Computed values

With harmonic transition-state theory on optB88-vdW//rev-vdW-DF2, we obtain for cyclo[C(CO)CHCHCHCH]* → cyclo[CCHCHCHCH]* + CO* on the Rh(100) surface (remark: the same calculation in rev-vdW-DF2 missed its lab check on barriers) a log10 k_fwd (s⁻¹) at 200 °C of 5.5, a log10 k_fwd (s⁻¹) at 300 °C of 6.9, a log10 k_fwd (s⁻¹) at 400 °C of 7.9, a log10 of the reverse rate coefficient in s⁻¹ per surface site at 300 °C, for unit coverages of the reacting species of 4.6 and a reactive sticking coefficient at 300 °C (log10) of 0.0.
Calculations on the reaction Ru(C6H6)(tmm)* → Ru(C6H6)* + tmm* on Ru(0001) precovered with 7.5 CO per nm² (1.59 nm² cell, tmm: trimethylenemethane) with harmonic transition-state theory on rev-vdW-DF2 (remark: this method missed its lab check on clean surfaces' barriers; the path may rise further; only an estimate, as no saddle converged; may be too fast, as any rise to the separated fragments isn't counted) yield a log10 k_fwd (s⁻¹) at 200 °C of -31.6, a log10 k_fwd (s⁻¹) at 300 °C of -24.0, a log10 k_fwd (s⁻¹) at 400 °C of -18.7 and a log10(reaction probability per collision from the gas) at 300 °C, site blocking by the layer ignored of -25.0.
With harmonic transition-state theory on r2SCAN+rVV10//rev-vdW-DF2, we obtain for the reaction N2H4* → NH2NH* + H* on Ir(111) precovered with 7.8 CO per nm² (1.03 nm² cell) (remark: the same calculation in rev-vdW-DF2 missed its lab check on clean surfaces' barriers; the layer rearranges into a higher form than its reference, and a lower one may exist) a log10 k_fwd (s⁻¹) at 200 °C of 5.8, a log10 k_fwd (s⁻¹) at 300 °C of 7.1, a log10 k_fwd (s⁻¹) at 400 °C of 8.0 and a log10 of the reverse rate coefficient in s⁻¹ per surface site at 300 °C, for unit coverages of the reacting species of 4.8.